First-principles data

Compound  Symmetry  Theory  Remark  D(E) averaged from about 0.2 eV below to about 0.2 eV above E<sub>F</sub> [states/eV per atom]
Ca<sub>4</sub>Ni<sub>4</sub>Al  C2/m  HISS  doubtful  0.356